Compound; Space group; Functional; Average volume per atom [Å3/atom]
tetragonal Sr2NbPbO6; P4/mmm, tetragonal; MACE-MPA-0 (machine-learned potential); 15